Q: What does GW (G0W0 from PBE) give for tetragonal BiOCl [P4/nmm] (at 8 GPa) (remark: doubtful: the result may have an error that comes from the set-up or the analysis)?
A: The calculated band gap is 2.57 eV.
As measured, BiOCl (P4/nmm) at ambient pressure has a band gap of 3.46 eV (298 K, indirect, optical absorption).

Task: estimate the PBE+D3(BJ)+SOC result for Sb<sub>2</sub>SeTe<sub>2</sub> [C2/m, monoclinic] (remark: doubtful: it includes the strain energy of another functional's geometry).
Answer: energy of formation -0.15 eV/atom

Task: estimate the rev-vdW-DF2 result for WReS<sub>4</sub> [P-6m2, hexagonal].
Answer: net moment 0.08 μB/atom

Task: estimate the DFT-PBEsol result for Co<sub>2</sub>Ni<sub>2</sub>As<sub>3</sub>P [Pmm2, orthorhombic].
Answer: density of states within about 0.2 eV of the Fermi level 0.616 states/eV per atom